Calculated properties

Calculations on ordered GaP0.8Sb0.1As0.1 (space group Pm) with GFN1-xTB (tight binding) yield a Voigt–Reuss–Hill shear modulus of 35.48 GPa, a VRH Young's modulus of 90.31 GPa, a maximum phonon frequency at Γ (simulation cell) of 342.3 cm^-1, an enthalpy of mixing ΔH_mix from the R3m end members Ga5P4As and Ga5P4Sb of -2.220 meV per atom, a VRH Poisson's ratio of 0.273 and an empirical-model Hv of 5.358 GPa. With AM05, we obtain for ordered Hf0.5Zr0.5C (space group P4/mmm) an electronic density of states near the Fermi level (within about 0.2 eV) of 0.144 states/eV per atom. Calculations on the (110) surface of zinc-blende GaAs (space group F-43m) (16.3 Å film) with GGA-PBE yield a VBM depth below vacuum of 4.91 eV. Experiment gives it an ionisation energy of 5.5 eV (zinc blende, single crystal, (110) face, cleaved in UHV). With RPBE, we obtain for a sheet of alpha-PbO (space group P4/nmm) (3 layers) an electron affinity χ of 2.25 eV.